Computed values

formula  symmetry  case  theory  remark  result
Fe2CoPt  R3m  -  EAM (force field)  -  volume 12.2 Å³ per atom
Li2PbHfSe4  Pmm2  at 3 GPa  WC  doubtful: the gap is so narrow that the bands may be crossed or inverted  computed minimum direct band gap 0.347 eV
BC2N  No. 17  -  PBE  -  static k value 6.7
VPtTe4  No. 10  +2.25% shear deformation between [100] and [010]  PBE+D3(BJ)  -  mean nearest-neighbor separation 2.690 Å; shortest V–neighbor distance in the first coordination shell 2.691 Å; longest V bond length in the first coordination shell 2.725 Å